Computed values

RPBE run on Sb at the Σ3 (110) twist grain boundary in bcc Mo, one solute atom per 0.84 nm² (remark: the same calculation in r2SCAN missed its lab check) finished: segregation energy from a substitutional site in bulk Mo (negative if bound) (most stable site) = -0.20 eV
r²SCAN run on Mg at the coincidence interface of Mo(110) with Ti(0001), one solute atom per 1.05 nm², matched at 15:14 surface cells, rotated by 0.4°, Ti strained by 1.4% and -0.6% (remark: not checked against measurements; an idealized interface, with no sites tried inside the Ti; the partner has distorted; a lower, rearranged form isn't counted) finished: segregation energy from a substitutional site in bulk Mo (negative if bound) (most stable site) = 0.05 eV